First-principles data

Sr2CuNi3Sb4 in P-4m2, neutral interstitial C atom (C_i), 30-atom cell, from the pure elements
functional: r2SCAN+rVV10
remark: doubtful: it includes the strain energy of another functional's geometry
E_form: 2.57 eV

Sr2Rh3PdGe4 in P-4m2, neutral vacant Ge site (VGe) (site 1 of 3), 30-atom cell, from the pure elements
functional: BEEF-vdW
remark: doubtful: it includes the strain energy of another functional's geometry
E_form: 1.11 eV

ordered Hf0.6Zr0.4SSe in P3m1, neutral antisite S on the Se sublattice (SSe) (site 1 of 5), 45-atom cell, from the pure elements
functional: PET-OMAD-S+D3(BJ) (machine-learned potential)
E_form: -0.60 eV

Ti4WGe3 in C2/c, neutral vacant Ge site (VGe) (next to 2 Ge and 8 Ti), 32-atom cell, from the pure elements
functional: PBEsol
remark: doubtful: it relaxed to a cell whose proportions differ from the given one's by over 8%
E_form: 3.19 eV

Sn3GeSi2 in I-4m2, neutral Sn-on-Ge antisite, 30-atom cell, from the pure elements
functional: PET-OMat-S (machine-learned potential)
E_form: 0.16 eV

Al5As3Se3 in Pm, neutral interstitial H atom (H_i), 33-atom cell, from the pure elements
functional: rVV10
remark: doubtful: it includes the strain energy of another functional's geometry
E_form: 1.35 eV

Pb2CdSe3 in P-3m1, neutral Se vacancy (next to 6 Pb), 24-atom cell, from the pure elements
functional: r2SCAN+rVV10
remark: doubtful: it includes the strain energy of another functional's geometry
E_form: 2.64 eV

La2Zn2In3 in P2_1/m, neutral vacant La site (VLa) (12-fold site), 28-atom cell, from the pure elements
functional: PBEsol
E_form: 3.58 eV

Ti2Pt in I4/mmm, neutral interstitial N atom (N_i), 27-atom cell, from the pure elements
functional: r²SCAN
remark: doubtful
E_form: -1.98 eV

Tl2Cu2SnSe4 in Fmm2, neutral antisite Tl on the Sn sublattice (TlSn), 36-atom cell, from the pure elements
functional: PBEsol
E_form: 0.81 eV

fcc aluminum, neutral interstitial C atom (C_i), 27-atom cell, from the pure elements
functional: MACE-MPA-0 (machine-learned potential)
E_form: 1.05 eV

La6SnP2Se3 in P-1, neutral vacant P site (VP), 36-atom cell, from the pure elements
functional: r2SCAN+SOC
remark: doubtful: it includes the strain energy of another functional's geometry
E_form: 4.45 eV

TiMoMn4 in F-43m, neutral Ti vacancy, 24-atom cell, from the pure elements
functional: r²SCAN
E_form: 3.67 eV

AuNi5Te8 in I-4m2, neutral vacant Te site (VTe) (next to 1 Au and 3 Ni), 28-atom cell, from the pure elements
functional: r²SCAN
E_form: 1.19 eV

Ba2SrAg2 in P4/mbm, neutral antisite Ba on the Sr sublattice (BaSr), 30-atom cell, from the pure elements
functional: PBEsol
E_form: 0.07 eV

Cs2LiPO4 in Cmc2_1, neutral vacant Li site (VLi), 32-atom cell, from the pure elements
functional: PBEsol+D3(BJ)
remark: doubtful: it includes the strain energy of another functional's geometry
E_form: 4.89 eV

ordered Mg0.25Cd0.75Se in P3m1, neutral vacant Cd site (VCd) (site 3 of 3), 32-atom cell, from the pure elements
functional: rev-vdW-DF2
remark: doubtful: it includes the strain energy of another functional's geometry
E_form: 3.25 eV

Ti3Rh2In3 in P-62m, neutral antisite Rh on the Ti sublattice (RhTi), 24-atom cell, from the pure elements
functional: PET-OMat-S (machine-learned potential)
E_form: 0.87 eV

Sr5Pd2Ag in Fmmm, neutral antisite Ag on the Pd sublattice (AgPd), 32-atom cell, from the pure elements
functional: PBEsol
remark: doubtful: it relaxed to a cell whose proportions differ from the given one's by over 8%
E_form: 0.73 eV

Ge11Si in Pm, neutral vacant Si site (VSi), 48-atom cell, Si-rich
functional: r²SCAN
remark: doubtful
E_form: 2.85 eV

Sc5AuAl4 in P4/mmm, neutral vacant Sc site (VSc) (site 3 of 3), 40-atom cell, from the pure elements
functional: MACE-MPA-0 (machine-learned potential)
E_form: 1.72 eV

PbSeO4 (lead selenate) in P2_1/c, neutral vacant Pb site (VPb), 24-atom cell, from the pure elements
functional: r2SCAN+rVV10
E_form: 7.11 eV

SnSi5C3Ge3 in Pmm2, neutral vacant C site (VC) (site 3 of 3), 48-atom cell, from the pure elements
functional: LDA
remark: doubtful: it includes the strain energy of another functional's geometry
E_form: 0.64 eV

ordered InSn0.5Ge0.5Te2 in P2/m, neutral antisite Sn on the Ge sublattice (SnGe), 32-atom cell, from the pure elements
functional: r²SCAN
E_form: -0.53 eV

RbFeSe2 in C2/c, neutral vacant Rb site (VRb), 32-atom cell, from the pure elements
functional: r2SCAN+rVV10
remark: doubtful: it includes the strain energy of another functional's geometry
E_form: 3.64 eV

Pd5Cu4 in I4/mmm, neutral interstitial O atom (O_i), 27-atom cell, Cu-rich
functional: HSE06
remark: doubtful: it includes the strain energy of another functional's geometry
E_form: 0.84 eV

Nb4ZnAlC2 in P-6m2, neutral vacant Nb site (VNb) (site 1 of 2), 32-atom cell, from the pure elements
functional: r²SCAN
E_form: 3.94 eV

KHTeOF4 in P21, neutral F vacancy (site 3 of 4), 32-atom cell, from the pure elements
functional: PBEsol
E_form: 4.49 eV

In2Au4SbBi in I4/mmm, neutral antisite Au on the Sb sublattice (AuSb), 32-atom cell, from the pure elements
functional: r2SCAN-L
remark: doubtful: it includes the strain energy of another functional's geometry
E_form: 0.29 eV

SrPbTeO6 in P312, neutral Pb self-interstitial (Pb_i), 27-atom cell, from the pure elements
functional: rev-vdW-DF2
remark: doubtful: it includes the strain energy of another functional's geometry
E_form: 0.86 eV

ordered YIr2Ge1.5Si0.5 in P-4m2, neutral vacant Ir site (VIr) (site 3 of 3), 30-atom cell, from the pure elements
functional: LDA
remark: doubtful: it includes the strain energy of another functional's geometry
E_form: 1.59 eV

YAu2Al3 in P6/mmm, neutral Al vacancy, 54-atom cell, from the pure elements
functional: r²SCAN
remark: doubtful
E_form: 0.84 eV